When a neutral Si vacancy in MoSi2 in I4/mmm (removed Si referred to the pure element) is calculated with r2SCAN meta-GGA (remark: not checked against measurements; vacancy energies converge slowly with the cell's size in this crystal), the energy of formation is 2.37 eV.